DFT results

With PBEsol, we obtain for MnCo₂Sn₃ [Cmmm] (biaxially strained by -1% in the (100) plane) a DOS within ~0.2 eV of EF of 0.639 states/eV per atom, a degree of spin polarisation around EF of -10.50 %, a maximum site-projected spin moment of 2.622 μB, an elastic strain energy of 2.518 meV/atom and a mean in-plane stress σ∥ (positive = tensile) of -2.335 GPa.

Calculations on YInSiGeO₇ [P1] with PBEsol yield a reciprocal of the direction-averaged inverse hole effective mass of 1.865 m_0, an isotropic shear modulus μ (Hill approximation) of 49.79 GPa, a VRH Young's modulus of 132.7 GPa, a highest Γ-point phonon frequency of the simulation cell of 978.4 1/cm, a formation energy referenced to the C2 phases of YInGe₂O₇ and YInSi₂O₇ of 6.020 meV/atom and a Poisson's ratio (Hill) of 0.332.

Calculations on Cs₂RbZn₃H₉ [R3̄m] with vdW-DF2 yield a computed bandgap of 0.00 eV.

Calculations on Pb₂SnI₆ [C2/m] with r²SCAN+rVV10 yield a lowest zone-center optical phonon frequency (negative if imaginary) of 20.32 1/cm.